DFT results

compound	system	theory	remark	electron affinity [eV]
silicon phosphide	As substitutional on P (site 2 of 3) in a sheet, 1 in 18	DFT (PBE)	doubtful	3.98